Crystal; Method; Remark; Result
amorphous Ta52Si33Nb15 oxide; r2SCAN+rVV10; a learned potential made the glass; "specific heat capacity in the harmonic approximation at 100 K 0.154 J g⁻¹ K⁻¹; specific heat capacity in the harmonic approximation at 150 K 0.229 J g⁻¹ K⁻¹; specific heat capacity in the harmonic approximation at 200 K 0.288 J g⁻¹ K⁻¹; specific heat capacity in the harmonic approximation at 250 K 0.335 J g⁻¹ K⁻¹; specific heat capacity in the harmonic approximation at 300 K 0.372 J g⁻¹ K⁻¹; specific heat capacity in the harmonic approximation at 400 K 0.424 J g⁻¹ K⁻¹"
glassy Al11.3Si8.8Ti8.1Hf7O64.8; r2SCAN with HSE06's shift; a learned potential made the glass; "calculated Eg (Tauc) 4.332 eV; refractive index n at λ = 633 nm 1.869"